First-principles data

According to DFT (PBEsol), the (10-10) surface of Sn$_{2}$Ga$_{3}$PtCa$_{3}$ (#189) (18.7 Å film) has a work function of 3.38 eV.
At the hybrid DFT (HSE06) level, the (10-10) surface of Sn$_{3}$AuCa$_{3}$Ge$_{2}$ (#189) (6.5 Å film) (remark: doubtful) shows a work function of 3.21 eV.